We ran r2SCAN+rVV10 on the reaction Y-O + H2 → Y-H + H-O of one molecule with one Y-O bond in a-Y2O3 (at one 2.28 Å bond picked for a low product, with the attacked Y bonded to 6 O, and the leaving O to 4 Y at angles of 89°, 100° and 134° to the bond, with the molecule beside it, before it reacts) (remark: a learned potential made the glass) and found that its distance from the attacked Y to the leaving O is 2.29 Å, its distance from the attacked Y to the molecule's attacking H is 2.44 Å, its distance from the molecule's attacking H to the transferred H is 0.76 Å and its distance from the leaving O to the transferred H is 2.35 Å.